ZnLa6Ge2S14 (P3) / r2SCAN meta-GGA / elastic constant (C11): 101 GPa / elastic constant (C12): 44.1 GPa / elastic constant (C13): 46.5 GPa / elastic constant (C33): 94.7 GPa / elastic constant (C44): 36.6 GPa / elastic constant (C14): -3.4 GPa
LaHfB4 (P6/mmm) / r2SCAN meta-GGA / interband ε2 (3 eV): 13 / interband ε2 (5 eV): 9.0
C9H10Br2O (P-1) / r²SCAN+rVV10 / hole mass (at 16° from b): 1.6 m_e / hole mass (at 21° from a): 7.4 m_e / hole mass (at 21° from the normal to the ab plane): 9.1 m_e
La4SbAsTe2 (P2/m) / r²SCAN+rVV10 / colour CIELAB (L*): 61 / colour CIELAB (a*): -3 / colour CIELAB (b*): -2 / colour CIELAB (C*): 4
MnPd5Ag2 (I4/mmm) / r2SCAN meta-GGA (remark: metallic, and in good metals electrons carry most of the heat) / bulk over shear modulus: 3.23 / longitudinal sound speed: 4.42 km/s / transverse sound speed: 2.07 km/s / mean sound speed: 2.33 km/s / Debye temperature: 278 K / minimum lattice thermal conductivity: 0.77 W/(m K)
Ni5Mn (Cm) / r2SCAN meta-GGA / net magnetic moment: 1.21 μB per atom
LiLaSn2 (Cmcm) / r2SCAN meta-GGA / nearest neighbours (Li–Sn): 2.55 Å / nearest neighbours (La–Sn): 3.46 Å
C6H16Br6N4O4Re (P-1) / r²SCAN+rVV10 / elastic constant (C44): 8.2 GPa / elastic constant (C55): 8.8 GPa / elastic constant (C66): 10.1 GPa / elastic constant (C14): -1.2 GPa / elastic constant (C15): -5.9 GPa / elastic constant (C16): -1.8 GPa